DFT results

crystal	space group	system	observed	method	remark	result
CsRbCl2	P4/mmm	-	-	DFT-PBEsol	-	max. Γ phonon freq. (computed cell) 128.4 cm-1; enthalpy of mixing ΔH_mix from the Fm-3m end members CsCl and RbCl 11.14 meV/atom
Ge2SbAuTe5	P3m1	-	-	PET-OMAD-S (machine-learned potential)	-	minimum optical phonon frequency ω_min at the Γ point (imaginary modes negative) 25.31 cm-1
Ni2BiAsP2	P2_1	-	-	DFT-r2SCAN	doubtful: it includes the strain energy of another functional's geometry	ΔEf -0.15 eV/atom
RbLiS	P4/nmm	(100) facet, 6.5 Å film	-	HSE06@PBE	-	computed Eg (direct) 3.029 eV
La2TeI2	R-3m	-	-	LDA (VWN)	-	D(E) averaged from about 0.2 eV below to about 0.2 eV above EF 0.514 states/eV per atom
HfTiGe2Si2	F222	(110) surface, 6.5 Å film	-	DFT-r2SCAN	doubtful: it includes the strain energy of another functional's geometry	surface energy 1.54 J m-2
cubic Laves phase HfMo2	-	neutral C_i, 24-atom cell, Hf-rich	-	DFT-PBEsol	-	formation energy 1.32 eV
InAlO3	R3c	-	-	DFT-PBEsol	-	minimum optical phonon frequency ω_min at the Γ point (imaginary modes negative) 145.8 cm-1; one-third of the trace of the high-frequency dielectric tensor 4.191
NbWS3Te	P3m1	neutral Cu interstitial, 24-atom cell	-	PBE+D3(BJ)	-	maximum host-atom displacement 0.271 angstrom
RbAgC2N2	R-3	-	-	revPBE	-	ΔEf -0.12 eV/atom
ω-zirconium	P6/mmm	(0001) facet, 8.3 Å film	Zr (α (hcp), P63/mmc): mean surface energy = 1.9 J/m²	DFT-PBEsol	-	surface energy 2.21 J m-2
GaAl3As3Bi	R3m	(11-20) surface, 4.1 Å film	-	DFT-HSE06	-	E_vac − E_VBM 5.67 eV